DFT results

crystal, space group, method, remark, ΔE_f [eV per atom]
GaLuSSe₂TeZn, #1, PBEsol, -, -0.84
Ca₅S₂Se₄Sr, #12, r²SCAN, -, -2.37
CoNi4Al5, P4/mmm, HSE06, -, -0.66
ordered VNi₂Al₀.₅Ga₂.₅, #139, r²SCAN, -, -0.38
Ca₂F₈Si, #12, HSE06, doubtful: it includes the strain energy of another functional's geometry, -3.74
CuNiSb₂, #164, WC, -, -0.03
AgIn₃P₂Te₂, #115, GAM, -, -0.12
InNaS₂, #166, r²SCAN+D3(BJ), doubtful: it includes the strain energy of another functional's geometry, -1.20